vdW-DF predicts that YLu3Cu4C4 [I-42m] (remark: doubtful: it includes the strain energy of another functional's geometry) has an energy of mixing from YCuC and LuCuC in the P42/mmc structure of -0.021 meV/atom.